Simulation summary

crystal, space group, system, method, remark, ΔEf [eV atom⁻¹]
V3Ga, P63/mmc, -, r2SCAN+rVV10, -, -0.14
AgMnTiSe₄, Imma, -, r²SCAN, -, -0.84
ordered Sn₀.₃₇₅Ge₀.₆₂₅S, Cm, "ordered, space group Cm, 12% unlike pairs", BLYP, doubtful: it includes the strain energy of another functional's geometry, -0.29
Pb3SnS4, C2/c, -, HSE, -, -0.49
La3RhSe2, I4/mmm, -, r2SCAN+SOC, -, -1.74
MgHf₃Ir₂NiIn₂, Amm2, -, HSE, -, -0.66
Cd2Hg2S3Te, Pmmm, -, GGA-PBEsol, -, -0.23
Ta₄AlGe, I422, -, HSE, -, -0.37
MoCu, Pmma, -, HSE, doubtful: it includes the strain energy of another functional's geometry, 0.35
SrMnAgP, P4/nmm, -, r²SCAN, -, -0.58
CSe2, Pbcn, -, rVV10, -, 0.67
ordered TaSe₀.₇₅S₁.₂₅, Cm, "ordered, space group Cm, 58% unlike pairs", LDA, doubtful: it includes the strain energy of another functional's geometry, -1.05